Computed values

At the B3LYP-D4/C-PCM with no outer waters level, the [Sc(C4H5O6)(H2O)6]²⁺ complex in water (dodecahedral, singlet, ligand bound by 1 alcohol OH and 1 carboxyl O, protonated at alcohol O, carboxyl O and coordinated alcohol O; ligand, in any protonation state: L-tartrate) shows a r(Sc–O_carboxyl) of 2.103 Å, a Sc–OH_alcohol distance to the ligand of 2.270 Å, a distance from Sc to the nearest coordinated water oxygen of 2.221 Å and a longest Sc–OH2 bond length of 2.319 Å.